At the r2SCAN+rVV10 level, CaHI2 (C2/m, #12) shows a conduction-band mass along the layers of 0.71 m₀, a conduction-band density-of-states effective mass of 2.4 m₀, a CB effective density of states at room temperature of 9.5e+19 cm^-3, an energy separation between the two lowest conduction bands of 0.02 eV, a hole effective mass of 1.9 m₀ and a hole eff. mass (in-plane) of 2.4 m₀. At the r2SCAN+rVV10 level, CaYAgTe3 (P2_1/m, #11) shows a conduction-band density-of-states effective mass of 0.48 m₀, a CB effective density of states at room temperature of 8.3e+18 cm^-3, an energy separation between the two lowest conduction bands of 0.27 eV, a hole effective mass of 0.46 m₀, a hole density-of-states effective mass of 0.77 m₀ and a valence band effective density of states Nv at room temperature of 1.7e+19 cm^-3. At the r2SCAN+rVV10 level, ordered InSn0.5Ge0.5Br3 (P4mm, #99) shows a conduction-band density-of-states effective mass of 0.63 m₀, a CB effective density of states at room temperature of 1.3e+19 cm^-3, an energy separation between the two lowest conduction bands of 0.00 eV, a hole effective mass of 0.12 m₀, a hole density-of-states effective mass of 0.11 m₀ and a valence band effective density of states Nv at room temperature of 9.2e+17 cm^-3. At the r2SCAN level, Ca3Ni2As4 (C2/m) shows an interband contribution to ε2 at 3 eV of 9.1 and an interband contribution to ε2 at 5 eV of 7.6.